Computed values

formula  symmetry  theory  elastic constant C33 [GPa]  elastic constant C44 [GPa]  Poisson's ratio (Hill average)  longitudinal speed of sound in a polycrystal [km/s]  transverse speed of sound in a polycrystal [km/s]  elastic Debye temperature [K]
tetragonal YZr2Ni2  No. 139  PBEsol  131.2  35.46  0.343  4.875  2.383  296.4